DFT results

r2SCAN gives the (20-1) surface of TlTi5Se8 (C2/m) (ending in half a plane of Tl over Se) an isotropic part of the surface stress tensor (positive for tension) of 0.1 N/m.

PBE0 gives F on O's site next to Nb on Hf's site in monoclinic HfO2 (P21/c) a binding energy for (F_{O}–Nb_{Hf})[2+] from F_{O}[+] + Nb_{Hf}[+] (> 0 is attractive) of -0.34 eV, a binding energy for (F_{O}–Nb_{Hf})[+] from F_{O}[+] + Nb_{Hf}[0] (> 0 is attractive) of 0.02 eV and a binding energy for (F_{O}–Nb_{Hf})[0] from F_{O}[+] + Nb_{Hf}[−] (> 0 is attractive) of 0.45 eV.

r2SCAN with HSE06 band edges gives F_{O} in β-SnB₄O₇ (site 2a at 0 0.77 0.34, in the growth that favours it most) an E_f(q = +1, E_F = E_VBM) of -0.83 eV, an E_f(q = 0, E_F = E_VBM) of 3.32 eV and an E_f(q = -1, E_F = E_VBM) of 8.11 eV.

r2SCAN with HSE06 band edges gives Oᵢ in Ba₂WO₃F₄ (No. 9) a number of unpaired electrons in the +2 charge state of 2, a number of unpaired electrons in the +1 charge state of 1, a number of unpaired electrons in the 0 charge state of 0.00 and a number of unpaired electrons in the -2 charge state of 0.00.

HSE06 gives the Ca₂ZnGe₂O₇ (110) surface (No. 113) (top layer Ca, then 2 O, from the bulk band edges) an electron affinity χ of 2.71 eV.

r2SCAN gives the (311) surface of rock-salt MgSe (Fm-3m) (ending in half a plane of Mg over Se) an isotropic part of the surface stress tensor (positive for tension) of -0.2 N/m.

r2SCAN gives the (100) surface of Hf3Ga2Sb (Pbcm) (ending in Sb over Hf) a change in distance of the outermost Sb atoms from the slab midplane on relaxation of 0.14 Å.

HSE06 gives the C₄H₄BrCsN₂O₃ (001) surface (No. 14) (top layer H, then O, from the bulk band edges) a VBM depth below vacuum of 6.59 eV.

HSE06 gives a random alloy of HfSe0.75S2.25 (P21/m) a calculated band gap with SOC of 1.77 eV, a calculated direct gap E_g^dir of 1.84 eV and a calculated bandgap bowing coefficient b of 0.30 eV.

HSE06 predicts that a random mixed crystal of Ba₅Nb₃TaO₁₅ (No. 164) has a calculated band gap with SOC of 4.16 eV, a calculated direct gap E_g^dir of 4.21 eV, a calculated bandgap bowing coefficient b of 0.33 eV and an E_g bowing b including spin-orbit effects of 0.24 eV.

r2SCAN+rVV10 gives BaCdSn2F8 (P2/m) a calculated monolayer band gap of 4.94 eV, a calculated minimum vertical band gap of the free-standing layer of 5.27 eV and a calculated monolayer bandgap with SOC of 4.93 eV.

r2SCAN gives a random mixed crystal of ScV₀.₅P₀.₅O₄ (No. 141) an avg. NN spacing (V–O) of 1.70 Å and an avg. NN spacing (P–O) of 1.54 Å.

r2SCAN with HSE06 band edges gives C on O's site in AgBO2 (Cc) (site 4a at 0.26 0.14 0.73, in equilibrium with the phases into which the crystal would decompose) an E_f(q = -2, E_F = E_VBM) of 13.11 eV.

r2SCAN+rVV10 with HSE06 band edges gives Sb_{W} in WO(P₂O₇) (No. 12) a number of unpaired electrons in the 0 charge state of 1 and a number of unpaired electrons in the -1 charge state of 0.00.

r2SCAN+rVV10 predicts that the CuAu-I ordered In₀.₅Ga₀.₅As (112) surface (top layer As, then InGa) has a surface formation energy of 0.74 J m-2.

r2SCAN with HSE06 band edges predicts that Va_{Mg} in MgSeO₄ (No. 62) has an ε(4+/2+) − E_v of 0.25 eV, an E_c − ε(4+/2+) of 5.38 eV, an ε(2+/+) − E_v of 0.60 eV, an E_c − ε(2+/+) of 5.03 eV, an ε(−/2−) − E_v of 2.60 eV and an E_c − ε(−/2−) of 3.02 eV.